First-principles data

crystal	space group	system	method	remark	A_iso(⁶⁹Ga) [MHz]	dipolar hyperfine coupling T(⁶⁹Ga) (A∥ = A_iso + 2T) [MHz]
wurtzite gallium(III) nitride	P6₃mc, no. 186	Ga antisite on the N site (GaN), charge +2, spin 1, about C3v symmetry, nucleus: Ga with 4 Ga at 2.37 to 2.59 Å, part of the defect and with the most spin	r2SCAN on HSE06 geometries	the isotropic part lacks core polarization; in a test radical the isotropic part was over 25% off the all-electron value	-199	-76.3
beta-gallium(III) oxide	C2/m, no. 12	vacant Ga site (VGa), charge 0, spin 1/2, on the Ga site with 4 O at a mean 1.84 Å, about C1 symmetry, nucleus: Ga with 4 O at 1.83 to 1.85 Å, 3.98 Å from the atom with the most spin	DD-PBE0 on HSE06 geometries	this charge is never the stable one; the isotropic part lacks core polarization	3.33	0.92